Formula, System, Theory, Remark, Result
Si2H6* → 2 SiH3* on Cp-precovered Mo(110) (2.3 Cp/nm²), simulation cell of 1.75 nm² in the surface plane, optB88-vdW//rev-vdW-DF2, "the same calculation in rev-vdW-DF2 missed its lab check on clean surfaces' barriers; an adsorbed state may be short-lived; it may split as it lands; the path may rise further; only an estimate, as no saddle converged", "ETS − EIS, with the adsorbed reactant as initial state 0.03 eV"
the reaction Rh(EtCp)(cod)* → Rh(EtCp)* + cod* on Rh(211) precovered with 11.2 H per nm², "1.78 nm² cell, cod: 1,5-cyclooctadiene", r2SCAN+rVV10//rev-vdW-DF2, "the same calculation in rev-vdW-DF2 missed its lab check on clean surfaces' barriers; an adsorbate's ring lies on the surface, and has nearly left its metal; the barrier may be too high, as the path starts above the reactants' lowest state; a lower path, on which other bonds change too, may exist; DFT didn't follow the whole path; the slab's lower magnetic state isn't used", "ETS − EIS, with the adsorbed reactant as initial state 1.52 eV"
reaction H2O2* → 2 OH* on Ir(111) precovered with 2.5 Me-amd per nm², "1.61 nm² cell, Me-amd: N,N'-dimethylacetamidinate", RPBE//rev-vdW-DF2, -, "ETS − EIS, with the adsorbed reactant as initial state 0.36 eV; reverse activation energy relative to the separately adsorbed products 2.36 eV"
the reaction Ru(chd)(CO)3* → Ru(CO)3* + chd* on Ru(10-15) precovered with 5.9 CO per nm², "1.69 nm² cell, chd: 1,3-cyclohexadiene", RPBE//rev-vdW-DF2, "the barrier may be far too high, as the path may not begin at the reactant's lowest pose; DFT didn't follow the whole path", "ETS − EIS, with the adsorbed reactant as initial state 2.07 eV"